First-principles data

## CoSO₄ (No. 63)
r2SCAN+U and HSE06 results
electronic part of the relative permittivity (εel): 2.91
ε0 − ε∞: 4.39
refractive index n: 1.71
n_max − n_min: 0.027
normal-incidence reflectance below the band gap: 0.068
electronic polarizability volume: 6.23 Å³ per formula unit

## AgIn₃Sb₂Te₂ (No. 115), at 300 kelvin
r2SCAN+rVV10 results
single-grain lattice thermal conductivity κl (a axis, 100 nm grain): 1.9 W/m·K
intragranular κ_lat along the b axis (grain size 100 nm): 1.9 W/m·K
lattice thermal conductivity along the c axis within a single 100 nm grain: 0.91 W/m·K